DFT results

When Mg2SnSiP4 (I-4) is calculated with strained cells' levels (r2SCAN, without spin-orbit coupling), the electron DP constant is 2.0 eV.